{"formula": "beryllium selenide", "sg": "#216", "case": "hexagonal stacking band of 4 layers on (111), both interfaces combined, period 57 Å", "xc": "HSE06 on r²SCAN geometries", "remark": "not checked against measurements", "calculated reference band gap, defect-free bulk [eV]": 3.487}
{"formula": "amorphous In-Zn mixed oxide with a molar In-to-Zn ratio of 5:1", "case": "In atom (neighbours O at 2.12, 2.17, 2.20, 2.24, 2.26 and 2.34 Å; nearest metal Zn at 3.09 Å; 5.13 Å from the defect) at an O vacancy (charge +1; the missing O was bonded to 3 In; nearest metals In at 2.1 Å, In at 2.5 Å, In at 2.6 Å, In at 3.1 Å and In at 3.3 Å)", "xc": "LAK on r²SCAN geometries", "remark": "a learned potential made the glass; it may ionize in a larger cell; this form is never the stable one in HSE06", "s-orbital spin population in the atom's PAW sphere [electrons]": 0.008, "atomic p spin population (PAW sphere) [electrons]": 0.003, "d spin density integrated over the atom's PAW sphere [electrons]": 0.000}
{"formula": "reaction Mo((CH3)3CN)(N(CH3)2)* → Mo((CH3)3CN)* + N(CH3)2* on Si-terminated Mo3Si(110)", "xc": "rev-vdW-DF2", "remark": "this method puts whole depositions too far uphill", "surface reaction energy ΔE, each adsorbate in its own cell [eV]": 0.32}
{"formula": "reaction NiF(OH)(g) + e⁻ → NiF⁻(g) + OH(g)", "xc": "B2GP-PLYP-D3(BJ)//ωB97X-D3(BJ)", "remark": "not checked against measurements; a ground state's spin is unsure", "thermodynamic threshold energy at 0 K [eV]": 2.72}
{"formula": "yttrium substituted on the zirconium site at the 180° domain wall on (010) in ferroelectric Pca2_1 ZrO2", "case": "Pbca-like wall, tetragonal mode reversed, polar layers in registry, charge state -1, defect at (0, 0, 0) in the nonpolar parent cell, one defect per 54 Å² of wall", "xc": "r²SCAN on r²SCAN+rVV10 geometries", "remark": "not checked against measurements; uncorrected for its images' field, which can attract the wall", "energy of attraction between the defect and the domain wall (negative if they repel) [eV]": 0.044, "abs(ΔE) between the two domains [eV]": 0.000}
{"formula": "an adlayer of CH3O on Mo(321)", "case": "1.11 nm² cell", "xc": "rev-vdW-DF2", "remark": "the surface itself rearranges; at best metastable in rev-vdW-DF2; a forced packing, past saturation", "ΔE_f per adsorbate at θ = 14.4 nm⁻² (ref. CH4(g), H2O(g), H2(g)) [eV]": 0.67}
{"formula": "hydroxylated m-ZrO2(001) with 7.5 bridging OH groups per nm²", "case": "reaction O-H* + Zr(NEtMe)4 → O-Zr(NEtMe)3* + HNEtMe (first ligand exchange), periodic surface cell, 1.07 nm²", "xc": "r²SCAN+rVV10", "remark": "crowded by its periodic images", "R(H-N) in the transition-state geometry, new bond [Å]": 1.39, "R(Zr-O) in the transition-state geometry, new bond [Å]": 2.17, "transition-state interatomic distance of the O–H bond broken in the reaction [Å]": 1.14, "transition-state interatomic distance of the Zr–N bond broken in the reaction [Å]": 2.23, "lower bound on the TS imaginary frequency [cm⁻¹]": 448}
{"formula": "B-substituted wurtzite AlN (25% cation-site substitution)", "case": "zero pressure, one Al36B12N48 SQS", "xc": "r²SCAN+rVV10", "ECN(Al)": 4.0, "mean bond distance of Al to its bonded neighbours [Å]": 1.872, "ECN(B)": 3.8, "mean bond distance of B to its bonded neighbours [Å]": 1.630, "ECN(N)": 3.5, "mean bond distance of N to its bonded neighbours [Å]": 1.771}
{"formula": "gas-phase reaction WCl5 + Si(OCH3)(OSiH3)3 → W(OSi(OSiH3)3)Cl4 + CH3Cl", "case": "second reactant: a molecular model of a methoxy group; surface modeled: silica", "xc": "ωB97X-D3(BJ)", "Δ_rS(298 K, 1 bar) [J/(mol K)]": -43.6, "zero-point energy difference (products minus reactants) [kJ mol⁻¹]": -0.9}
{"formula": "reaction NbH3Cp2* + H* → NbH3(Cp)* + CpH* on Si-terminated NbSi2(10-12)", "xc": "harmonic transition-state theory on optB88-vdW//rev-vdW-DF2", "remark": "the same calculation in rev-vdW-DF2 missed its lab check on barriers; the surface itself rearranges; the saddle is only one stage's, and another may be higher; the barrier may be far too high, as the path may not begin at the reactant's lowest pose; DFT didn't follow the whole path", "log10 k_b (s⁻¹ per site, unit coverages) at 300 °C": -10.1}
{"formula": "loss of one H atom from adsorbed CHCCHCO to the Co(0001) surface, leaving CCCHCO* and H*", "xc": "harmonic transition-state theory on rev-vdW-DF2", "remark": "this method missed its lab check on barriers", "log10 of the forward rate constant in s⁻¹ at 200 °C": 3.7, "log10 of the forward rate constant in s⁻¹ at 300 °C": 5.5, "log10 of the forward rate constant in s⁻¹ at 400 °C": 6.7, "log10 k_b (s⁻¹ per site, unit coverages) at 300 °C": 7.6, "log10 of the probability of reaction per surface impingement from the gas at 300 °C": 0.0}
{"formula": "tungsten disilicide", "sg": "#139", "case": "C11b-type, [100] compression, transverse and shear stresses relaxed", "xc": "r2SCAN", "elastic modulus E in the small-strain limit [GPa]": 419}
{"formula": "monoclinic gallium oxide", "case": "N_O center, charge +1, on the O site with 3 Ga at 1.84 to 1.94 Å, atom: O with 1 N at 1.56 Å and 3 Ga at 2.02 to 2.23 Å, 1.6 Å from the defect", "xc": "r²SCAN ΔSCF", "remark": "such values missed their lab check", "O 1s XPS chemical shift vs. the equivalent site in the defect-free crystal [eV]": 2.58, "ΔE_B(O 1s) relative to the perfect-crystal O site average [eV]": 2.70, "initial-state term of ΔE_B(O 1s) (defective minus perfect crystal, same site) [eV]": 3.11, "screening contribution to the O 1s binding-energy shift with respect to the corresponding site in the pristine crystal [eV]": -0.53}
{"formula": "beta-silicon nitride", "case": "nearest-neighbor P_Si–O_N pair, global-minimum configuration found for each charge state", "xc": "HSE06", "remark": "not checked against measurements", "lowest principal value of the force dipole tensor at defect charge q = 0 (positive when it dilates the crystal) [eV]": -8.1, "median of the three elastic dipole tensor eigenvalues for the defect with charge 0 (positive when the crystal tends to expand) [eV]": 0.6, "largest principal value of the elastic dipole tensor in charge state 0 (positive for lattice expansion) [eV]": 7.2}
{"formula": "the gas-phase ligand exchange Ni(tmeda)Cl2 + BH3 → NiH(tmeda)Cl + BH2Cl", "case": "tmeda: tetramethylethylenediamine", "xc": "PW6B95-D3(BJ)//ωB97X-D3(BJ)", "remark": "not checked against measurements; a ground state's spin is unsure", "ΔH_r(T = 298 K) [kJ mol⁻¹]": 69.7}
{"formula": "gaseous Sn(CH2SiMe3)Cl3", "case": "name: trichloro(trimethylsilylmethyl)tin", "xc": "ωB97M-V//ωB97X-D3(BJ)", "remark": "the ion is at best metastable", "energy of the relaxed cation relative to the cation at the neutral geometry [eV]": -0.76}